Simulation summary

InGaZnO4 (amorphous, low density, 4.75 g/cm³), O atom (bonded to 2 In and 2 Zn; 3.12 Å from the defect) at interstitial H (charge -1; as a hydroxyl; nearest metals In at 2.5 Å, Zn at 2.6 Å, In at 2.8 Å, Zn at 2.8 Å and Zn at 2.8 Å) | r2SCAN (remark: not checked against measurements; a learned potential made the glass; metals trap two of the electrons, and in HSE06 such forms are almost never as stable as charge +1; includes a lasting rearrangement of the glass; without the cell's charged background, about 0.2 eV higher per unit of positive charge; with the core hole its sign may differ) | O 1s BE shift (initial state only) vs. mean O BE of the defect-free film: 0.71 eV | ΔEB(O 1s, initial state) with respect to the same site in the defect-free cell: 0.19 eV